LAK predicts that Ge6Si in C2/m has a calculated widest band gap in the vicinity of the Fermi level of 0.677 eV and a calculated energy gap between occupied and unoccupied states of 0.677 eV.